Computed values

According to a mean-field microkinetic model on r2SCAN+rVV10//rev-vdW-DF2 (worse than guessing on published processes), thermal ALD of Mo on Mo(111) from MoO2Cl2, then CH3OH (doses: 10 Pa for 2 s then 100 Pa for 10 s, with 5 s purges) (remark: this model missed its lab check; no growth of Mo, with solid MoO2 favoured; that may be false, as this functional puts deposition too far uphill) has a net growth per cycle of molybdenum at a deposition temperature of 100 °C of 0.00 atoms/nm², a net growth per cycle of molybdenum at a deposition temperature of 300 °C of 0.00 atoms/nm² and a net growth per cycle of molybdenum at a deposition temperature of 400 °C of 0.00 atoms/nm².

At the a mean-field microkinetic model on r2SCAN+rVV10//rev-vdW-DF2 (worse than guessing on published processes) level, the thermal ALD cycle Mo(CO)₆ → purge → SiH₂I₂ → purge for Mo₃Si on the Si-terminated (110) surface of Mo₃Si (doses: 10 Pa for 2 s then 100 Pa for 10 s, with 5 s purges) (remark: this model missed its lab check; growth from the precursor alone may be false; the model has no sink for the precursor's carbon, so any that stays limits growth; no growth of Mo3Si; that may be false, as this functional puts deposition too far uphill) shows a net growth per cycle of molybdenum at a deposition temperature of 400 °C of 0.025 atoms/nm² and a net growth per cycle of silicon at a deposition temperature of 400 °C of 0.051 atoms/nm².

According to a mean-field microkinetic model on rev-vdW-DF2 (worse than guessing on published processes), thermal ALD of MoSi2 on Si-terminated tetragonal MoSi2(112) from MoF5, then SiH2I2 (doses: 10 Pa for 2 s then 100 Pa for 10 s, with 5 s purges) (remark: this model missed its lab check; growth from the precursor alone may be false; saturation is unsure, as dense layers rebuild the surface; by-products leave only because the model's crowding weakens their binding; unlimited, CVD-like growth from an endless supply of gas, off the film's composition; the outcome rests on a by-product's vapour pressure, which is very unsure) has a net growth per cycle of molybdenum at a deposition temperature of 100 °C of 2100 atoms/nm² and a net growth per cycle of silicon at a deposition temperature of 100 °C of 0.00 atoms/nm².